Simulation summary

[DFT (PBEsol)] tetragonal La2FeO4 [I4/mmm, #139]: ΔEf = -2.78 eV atom⁻¹
[HSEsol] hexagonal Ru6BSi2 [P-62m, #189]: density of states within about 0.2 eV of the Fermi energy = 0.481 states/eV per atom